Within r²SCAN+rVV10, BaPbOTe (Pnma) is found to have a bulk modulus of 35 GPa.
ScAu$_2$ (I4/mmm) was studied in DFT-r2SCAN, where its bulk modulus equals 132 GPa.
Within r²SCAN+D4, Y$_2$OS$_2$ (P2$_1$/c) is found to have a bulk modulus of 99 GPa.
Within r²SCAN+rVV10, Ba$_2$TaN$_3$ (C2/c) is found to have a bulk modulus of 70 GPa.
Sr$_9$Sn$_3$O$_2$ (P4/mmm) was studied in r²SCAN+rVV10, where its bulk modulus equals 39 GPa.
Within DFT-r2SCAN, Y$_4$HfN$_5$ (I4) is found to have a bulk modulus of 181 GPa.
Within r²SCAN+rVV10, Y3BiS6 (P21/m) is found to have a bulk modulus of 75 GPa.
ScPtIn (P$\bar{6}$2m) was studied in DFT-r2SCAN, where its bulk modulus equals 122 GPa.
Ce$_3$Pd$_3$Bi$_4$ (I$\bar{4}$3d) was studied in r²SCAN+rVV10, where its bulk modulus equals 73 GPa.
ZrTiC (F-43m) was studied in DFT-r2SCAN, where its bulk modulus equals 134 GPa.
Within DFT-r2SCAN, TlNO$_3$-III is found to have a bulk modulus of 29 GPa. Experimentally, it has a bulk modulus of 23.5 GPa.
Within r²SCAN+rVV10, PbSc2I2 (R-3m) is found to have a bulk modulus of 26 GPa.
Sr$_2$Zn$_3$(PO$_4$)$_2$(TeO$_3$)$_2$ (P2$_1$/c) was studied in r²SCAN+rVV10, where its bulk modulus equals 77 GPa.
Within r²SCAN+rVV10, LiPrP (P6$_3$/mmc) is found to have a bulk modulus of 75 GPa.
Within r²SCAN+rVV10, InSbS$_2$ (P2$_1$/m) is found to have a bulk modulus of 39 GPa.
PtTe2 (P-3m1) was studied in r²SCAN+D4, where its bulk modulus equals 53 GPa.
Within DFT-PBEsol, ZrNi$_3$Ge$_2$ (C2/m) is found to have a bulk modulus of 178 GPa.
CdSnSbP (Cc) was studied in r²SCAN+rVV10, where its bulk modulus equals 55 GPa.
Mn$_6$Co$_5$Ga (P3m1) was studied in DFT-r2SCAN, where its bulk modulus equals 146 GPa.
YInSe$_2$ (R$\bar{3}$m) was studied in DFT-r2SCAN, where its bulk modulus equals 41 GPa.
VSi$_{15}$(CN$_2$)$_8$N$_{16}$ (P1) was studied in DFT-r2SCAN, where its bulk modulus equals 86 GPa.
Y$_2$Ir$_2$Al (Immm) was studied in DFT (LDA), where its bulk modulus equals 142 GPa.
Within DFT-r2SCAN, Sc$_2$Mo$_4$Al$_3$C$_3$ (Cmcm) is found to have a bulk modulus of 169 GPa.
Within DFT-r2SCAN, SrSc$_{17}$B$_{36}$ (R$\bar{3}$m) is found to have a bulk modulus of 188 GPa.